Q: What does r2SCAN+rVV10 give for B2O3-SiO2 glass (37.9 mol% B2O3, balance SiO2) (remark: a learned potential made the glass)?
A: The gravimetric density is 2.035 g/cm^3, the elastic modulus (E) is 37.2 GPa, the average number of nearest neighbors per cation is 3.46, the average bond length is 1.498 Å and the formation energy E_f is -2.74 eV/atom.

Task: estimate the r2SCAN with HSE06's shift result for Hf0.53Si0.4Zr0.07O2 glass (remark: a learned potential made the glass).
Answer: calculated Eg (Tauc) 5.69 eV and refractive index n at λ = 633 nm 1.879

Q: What does r2SCAN+rVV10 give for SiO2-B2O3-Y2O3 glass (25.7 mol% B2O3 and 21.3 mol% Y2O3, balance SiO2) (remark: a learned potential made the glass)?
A: The gravimetric density is 3.225 g/cm^3, the elastic modulus (E) is 70.8 GPa, the average number of nearest neighbors per cation is 4.52, the average bond length is 1.869 Å and the formation energy E_f is -3.09 eV/atom.

Task: estimate the r2SCAN+rVV10 result for ZnO-ZrO2-HfO2 glass (19 mol% ZrO2 and 12 mol% HfO2, balance ZnO) (remark: a learned potential made the glass).
Answer: gravimetric density 5.966 g/cm^3, elastic modulus (E) 102 GPa, average number of nearest neighbors per cation 4.74, average bond length 2.028 Å and formation energy E_f -2.37 eV/atom

Task: estimate the r2SCAN with HSE06's shift result for SiO2-GeO2-BaO glass (34 mol% GeO2 and 6 mol% BaO, balance SiO2) (remark: a learned potential made the glass).
Answer: calculated Eg (Tauc) 5.82 eV and refractive index n at λ = 633 nm 1.545

Task: estimate the r2SCAN+rVV10 result for Ge34Se45Te21 glass (remark: a learned potential made the glass).
Answer: gravimetric density 4.709 g/cm^3, elastic modulus (E) 19.8 GPa, mean coordination number ⟨r⟩ 2.68, average bond length 2.469 Å and formation energy E_f -0.117 eV/atom

Q: What does r2SCAN+D3 give for amorphous Ge22Si18Se60 (remark: a learned potential made the glass)?
A: The calculated electronic band gap ignoring tail states is 1.92 eV.

Q: What does r2SCAN with HSE06's shift give for Zr0.68Al0.17Sc0.15OxNy glass (N/(N+O) = 0.3) (remark: a learned potential made the glass)?
A: The calculated Eg (Tauc) is 3.51 eV and the refractive index n at λ = 633 nm is 2.334.

Task: estimate the HSE06 result for Si0.44Y0.28Mg0.2Ti0.08OxNy glass (N/(N+O) = 0.36) (remark: a learned potential made the glass).
Answer: calculated Eg (with band tails) 3.50 eV

Q: What does r2SCAN give for Si0.81Zr0.19OxNy glass (N/(N+O) = 0.65) (remark: a learned potential made the glass)?
A: The total dielectric constant (electronic + ionic) is 9.64.

Task: estimate the r2SCAN+rVV10 result for amorphous Sn48Ga32In20 oxide (remark: a learned potential made the glass).
Answer: gravimetric density 6.335 g/cm^3, elastic modulus (E) 127 GPa, average number of nearest neighbors per cation 5.50, average bond length 2.041 Å and formation energy E_f -1.84 eV/atom

Q: What does r2SCAN give for Ge32Si24Te44 glass (remark: a learned potential made the glass)?
A: The total dielectric constant (electronic + ionic) is 17.7.

Task: estimate the r2SCAN+rVV10 result for In2O3-ZnO-SiO2 glass (34.8 mol% ZnO and 20.3 mol% SiO2, balance In2O3) (remark: a learned potential made the glass).
Answer: gravimetric density 5.993 g/cm^3, elastic modulus (E) 107 GPa, average number of nearest neighbors per cation 5.06, average bond length 2.069 Å and formation energy E_f -1.93 eV/atom

Task: estimate the r2SCAN result for Si0.65La0.3Al0.05OxNy glass (N/(N+O) = 0.19) (remark: a learned potential made the glass).
Answer: total dielectric constant (electronic + ionic) 11.8

Q: What does r2SCAN give for amorphous Zn73Sn27 oxide (remark: a learned potential made the glass)?
A: The total dielectric constant (electronic + ionic) is 14.4.

Task: estimate the r2SCAN result for Hf0.58Si0.22Zr0.2O2 glass (remark: a learned potential made the glass).
Answer: total dielectric constant (electronic + ionic) 15.4

Task: estimate the r2SCAN+rVV10 result for SiO2-MgO-B2O3 glass (25.7 mol% MgO and 7 mol% B2O3, balance SiO2) (remark: a learned potential made the glass).
Answer: gravimetric density 2.388 g/cm^3, elastic modulus (E) 65.4 GPa, average number of nearest neighbors per cation 4.05, average bond length 1.713 Å and formation energy E_f -2.90 eV/atom

Q: What does r2SCAN give for Ga8P12Se80 glass (remark: a learned potential made the glass)?
A: The total dielectric constant (electronic + ionic) is 12.4.

Task: estimate the r2SCAN result for Hf0.47Al0.4La0.13OxNy glass (N/(N+O) = 0.27) (remark: a learned potential made the glass).
Answer: total dielectric constant (electronic + ionic) 17.1

Q: What does r2SCAN with HSE06's shift give for As17Sb53Se30 glass (remark: a learned potential made the glass; this method failed a lab check: Tauc gap, between like materials)?
A: The calculated Eg (Tauc) is 0.499 eV.

Task: estimate the r2SCAN+rVV10 result for Al0.77B0.23O1.5 glass (remark: a learned potential made the glass).
Answer: gravimetric density 2.936 g/cm^3, elastic modulus (E) 139 GPa, average number of nearest neighbors per cation 4.35, average bond length 1.748 Å and formation energy E_f -3.05 eV/atom

Task: estimate the r2SCAN+D3 result for As27Ge6Sb10Se10.3Te46.7 glass (remark: a learned potential made the glass).
Answer: energy of formation 0.0505 eV/atom

Task: estimate the r2SCAN result for Si0.61Al0.39OxNy glass (N/(N+O) = 0.26) (remark: a learned potential made the glass).
Answer: total dielectric constant (electronic + ionic) 6.95

Q: What does r2SCAN with HSE06's shift give for TiO2-Ta2O5-ZrO2 glass (20.5 mol% Ta2O5 and 12 mol% ZrO2, balance TiO2) (remark: a learned potential made the glass)?
A: The calculated Eg (Tauc) is 4.18 eV and the refractive index n at λ = 633 nm is 2.288.